Calculated properties

Task: estimate the r2SCAN+rVV10 on r2SCAN geometries result for cleavage along a (100) plane decorated with N interstitials in Cu (copper) (space group No. 225) (1 N per 4 primitive in-plane unit cells (planar density 3.92 × 10¹⁴ cm⁻²), electrically neutral cell, fracture plane between layers initially 1.79 Å apart) (remark: not checked against measurements).
Answer: change in unrelaxed cleavage energy per N atom with respect to the pristine crystal -1.49 eV, maximum traction under rigid separation (estimated at the r2SCAN peak-traction opening) 20.6 GPa and relative change in maximum cleavage stress with respect to the pristine crystal, estimated at the separation where the r²SCAN traction peaks -18.5 %

Q: What does optB88-vdW//rev-vdW-DF2 give for the reaction Hf(CH3O)(MeCp)2N* + H* → Hf(MeCp)2N* + CH3OH* on Hf/N-terminated HfN(100) (remark: the same calculation in rev-vdW-DF2 missed its lab check; a much lower path may exist)?
A: The reaction barrier referenced to the separately adsorbed reactants is 2.89 eV.

Task: estimate the transition-state theory with Eckart tunneling on CCSD(T)//ωB97X-D3(BJ) result for RhCl(CO)₂ + CH₃CH₂OH → Rh(CH₃CH₂O)(CO)₂ + HCl (gas-phase protonolysis) (remark: the same calculation in ωB97M-V missed its lab check on rates; its basis overbinds saddles with such heavy atoms, so the barrier is probably too low).
Answer: log10 rate constant (cm3 molecule-1 s-1, 100 °C, high-P limit) -19.6, log10 rate constant (cm3 molecule-1 s-1, 200 °C, high-P limit) -18.7, log10 rate constant (cm3 molecule-1 s-1, 300 °C, high-P limit) -18.1 and log10 rate constant (cm3 molecule-1 s-1, 400 °C, high-P limit) -17.7

Q: What does ωB97M-V/SMD//B3LYP-D4 give for the second reaction intermediate (IM2) in the aqueous-phase Si–O scission of the SiO₂ model cluster Si(OH)₃-OSi(OH)₃ by HF (1 further explicit water, etchant at 1 mol/L, associative path; at this point: adduct)?
A: The Wiberg bond order (WBO) of the silicon–oxygen bond to the leaving group is 0.66, the IAO charge on the central Si atom is 1.94 e, the IAO charge on the leaving O is -1.03 e and the Si-F WBO (newly formed bond) is 0.52.

Task: estimate the ωB97M-V/SMD//B3LYP-D4 result for the sixth intermediate in the aqueous oxidation of the Ge-Si bond of Ge(OH)3-SiH3 (a cluster model of SiGe) by peracetic acid with HF (3 further explicit waters, etchant at 1 mol/L, its parts already together, multistep oxidation; at this point: with the bond broken and nothing in its place).
Answer: IAO charge on the central Ge atom 0.89 e and IAO charge on the leaving Si 1.07 e

Task: estimate the r2SCAN+rVV10 result for the reaction Ge-Se + H2O → Ge-OH + H-Se of one molecule with one Ge-Se bond in amorphous GeSe2 (at one 2.41 Å bond picked for a low transition state, with the attacked Ge bonded to 4 Se, and the leaving Se to 2 Ge at an angle of 108° to the bond) (remark: this method missed its lab check on reaction energies; a learned potential made the glass).
Answer: product-state energy with the free molecule plus empty glass as the zero of energy (negative = more stable) -0.11 eV

Q: What does PBEsol give for polar orthorhombic (Pca21) ZrO₂ with Y on 6.25% of the cation sites and H on 3.12% of the anion sites (unstressed, one Zr₃₀Y₂O₆₂H₂ special quasi-random structure, single-domain, long axis labelled 1, positive 3 along the polarization relative to the fluorite parent phase) (remark: not checked against measurements)?
A: The elastic stiffness C11 is 350 GPa, the elastic stiffness C22 is 365 GPa, the elastic stiffness C33 is 356 GPa, the elastic stiffness C23 is 124 GPa, the elastic stiffness C13 is 110 GPa and the elastic stiffness C12 is 142 GPa.

Q: What does HSE06 on r2SCAN geometries give for a Ga atom (neighbours O at 1.92, 1.94, 2.01 and 2.11 Å; H at 1.71 Å; nearest metal Ga at 2.85 Å; 1.71 Å from the defect) at interstitial H (charge -1; as H on metal; nearest metals Ga at 1.7 Å, Zn at 1.7 Å, Ga at 3.0 Å, Ga at 3.1 Å and Ga at 3.2 Å) in Ga-Zn-O in the amorphous phase (Ga:Zn at. ratio 5:1) (remark: such values missed their lab check; a learned potential made the glass; usually not the lowest form at this charge; includes a lasting rearrangement of the glass)?
A: The C_Q (e²qQ/h) of ⁷¹Ga is 16.7 MHz and the asymmetry parameter η of the electric field gradient tensor is 0.63.

Task: estimate the ωB97X-D3(BJ) result for the transition state of the gas-phase ligand exchange Mo(N(CH3)2)4 + SiH2I2 → Mo(N(CH3)2)3I + SiH2IN(CH3)2 (singlet path, step 2 of 2).
Answer: r_Si–N (bond formed during the reaction) 1.89 Å and MBO(Si–N) for the bond formed during the reaction 0.74

Task: estimate the RPBE//r2SCAN+rVV10 result for the reaction PH3(g) → PH2* + H* (dissociative adsorption; PH2 goes to the Ga atom and H to the As atom) at two bonded surface atoms (bare Ga and bare As) on clean GaAs(110) (ε_∥ = +3.0%) (1.44 nm² surface cell) (remark: not checked against measurements).
Answer: precursor-state adsorption energy before reaction (negative = bound) -0.21 eV and E(product) − E(separated reactants) -0.06 eV

Task: estimate the PBEsol on rescaled r2SCAN geometries result for a free-standing 2.97 nm thick (110) film of AuAl2 (space group Fm-3m) (14 atomic layers) (remark: not checked against measurements).
Answer: per-atom excess energy E_exc vs. bulk (0 K) 0.101 eV per atom and (E − E_bulk)/A at 0 K (A the nominal surface area) 1.34 J/m²

Q: What does r2SCAN+rVV10 give for an N atom (in C2H6N; bonded to 2 C, and to 2 Ni of the surface) of the adsorbed product of the step Ti(NMe2)4 → Ti(NMe2)3* + NMe2* on pristine nickel (111) substrate (adsorbate coverage of 1.20 per nm²) (remark: the product may have lower forms)?
A: The bond length d(N-C) is 1.46 Å, the distance from adsorbate N to the bonded surface Ni atom is 1.97 Å and the height relative to the topmost heavy atom of the surface before adsorption is 1.7 Å.